1. Sn–W pair (neutral atoms, isolated), lowest electronic state found, classical scattering by the repulsive part of the potential, by centre-of-mass energy: scalar-relativistic Hartree-Fock (remark: not checked against measurements) cross section for momentum transfer at an energy of 100 eV 5.73 Å², cross section for momentum transfer at an energy of 300 eV 3.64 Å², cross section for momentum transfer at an energy of 1000 eV 2.07 Å², cross section for momentum transfer at an energy of 3000 eV 1.17 Å²
2. amorphous SiO2 surface with an OH density of 4.1 nm⁻², reaction [C2H3O2]* + Ru(acac)2(CO)2 → [C2H3O2]Ru(acac)2(CO)* + CO (Ru(acac)2(CO)2 = bis(acetylacetonato)dicarbonylruthenium) at a full inhibitor layer of acetic acid (bound by AcOH + OH* → C2H3O2* + H2O; 3.4 per nm²), less one molecule per cell,, 1.45 nm² cell: r2SCAN+rVV10 (remark: an unconfirmed saddle; one patch of a glass that a learned potential made; the slab has a lower form) QTAIM charge of the reacting O atom at the transition state -1.20 e, QTAIM charge of the reacting Ru atom at the transition state 1.41 e, QTAIM charge of the reacting C atom at the transition state 1.19 e